Calculated properties

[hybrid DFT (HSE06)] Be4LiRb3As4 in P-3m1: calculated Eg^dir = 1.63 eV